## vacancy-ordered double perovskite Rb2HfBr6 (Fm-3m)
DFT-HSE06 results
calculated bandgap: 4.27 eV

## ReAsTe (Pmn2$_1$)
DFT-HSE06 results
calculated bandgap: 0.26 eV

## Li$_2$Cu$_2$CoO$_5$ (C2/m)
DFT-PBEsol results
calculated bandgap: 0.00 eV

## Ba3LuSb2O9 (Immm)
PBE0 results
calculated bandgap: 3.59 eV

## Sr$_2$(BN$_2$)(N$_3$) (R-3m)
DFT-HSE06 results
calculated bandgap: 3.32 eV

## Li$_5$CuIn$_3$ (P3m1)
DFT-r2SCAN results
calculated bandgap: 0.00 eV

## Rb3Mg2H7 (I4/mmm)
G0W0 with spin-orbit coupling results
calculated bandgap: 5.84 eV

## K$_2$Pb(CO$_3$)$_2$ (R-3m)
DFT-HSE06 results
calculated bandgap: 4.58 eV

## Ge$_3$SeS$_2$ (Pnma)
evGW0 results
calculated bandgap: 1.90 eV

## Cs$_2$Nb$_3$Sn$_5$I (P-6m2)
DFT-r2SCAN results
calculated bandgap: 0.00 eV

## TeBr$_2$Cl$_2$ (I-42m)
DFT-HSE06 results
calculated bandgap: 3.48 eV

## LiIn$_2$SbSe$_2$ (I-4m2)
r2SCAN+rVV10 results
calculated bandgap: 0.44 eV

## Sr$_3$Ga$_2$N$_4$ (C2/c)
G0W0 with spin-orbit coupling results
calculated bandgap: 2.95 eV

## tin(II) fluoride (Fdd2)
DD-r2SCANH with spin-orbit coupling results
calculated bandgap: 6.10 eV

## Rb6MoN4 (P63mc)
DFT-HSE06 results
calculated bandgap: 1.32 eV

## SrHfZrSnO$_6$ (R3)
r2SCAN+rVV10 results
calculated bandgap: 3.54 eV

## YCuSe$_2$ (P3m1)
DFT-HSE06 results
calculated bandgap: 2.00 eV

## wurtzite boron phosphide (P6$_3$mc)
DFT-HSE06 results
calculated bandgap: 1.70 eV
measured: BP (F-43m): band gap = 2.0 eV (298 K)

## Na$_3$TlF$_6$ (P2$_1$/c)
DFT-HSE06 results
calculated bandgap: 5.56 eV

## YZr$_2$As$_3$ (P-3m1)
r2SCAN+rVV10 results
calculated bandgap: 0.00 eV

## Na$_2$MgH$_4$ (Fd-3m)
DFT-r2SCAN results
calculated bandgap: 4.15 eV

## Rb$_2$TiAs$_2$ (Ibam)
DFT-HSE06 results
calculated bandgap: 0.92 eV

## GeCN$_2$ (R-3m)
DFT-HSE06 results
calculated bandgap: 1.61 eV

## CaLaReH$_6$ (F-43m)
r2SCANh results
calculated bandgap: 2.64 eV

## KNaBr2 (R-3m)
DFT-HSE06 results
calculated bandgap: 5.53 eV

## Th$_3$Cd$_2$C (Pmmm)
DFT-r2SCAN results
calculated bandgap: 0.00 eV

## CaHg$_2$F$_4$ (I4/mmm)
DD-r2SCANH with spin-orbit coupling results
calculated bandgap: 3.25 eV

## YbNiC$_2$ (Amm2)
DFT-r2SCAN results
calculated bandgap: 0.00 eV

## Y$_2$MgSe$_4$ (Fd-3m)
r2SCAN+rVV10 results
calculated bandgap: 1.77 eV

## cubic perovskite strontium lithium hydride
DFT-HSE06 results
calculated bandgap: 2.78 eV

## GaSCl (Pnnm)
DFT-HSE06 results
calculated bandgap: 4.13 eV

## gold(I) sulfate (C222)
DFT-HSE06 results
calculated bandgap: 2.10 eV